DFT results

Crystal & Space group & Theory & Result \\
\hline
LiMgAs & F-43m & r2SCAN+rVV10 & formation energy from the elements -0.89 eV/atom \\
CaLu$_2$Te$_4$ (calcium lutetium telluride) & P2/m, #10 & r2SCAN+rVV10 & net spin moment 0.00 Bohr magnetons per atom \\
CsAgMoS$_4$ (cesium silver molybdenum sulfide) & I$\bar{4}$, #82 & DFT-r2SCAN & electronic contribution to the dielectric constant from r2SCAN 5.18 \\
intermetallic Lu$_2$RhPd & Fm$\bar{3}$m, #225 & DFT-r2SCAN & crystallographic density D$_x$ 12.08 g cm⁻³; decomposition energy (negative if stable) 14 meV atom⁻¹; cohesion energy 5.52 eV/atom; density of states at the Fermi level 0.50 per eV per atom \\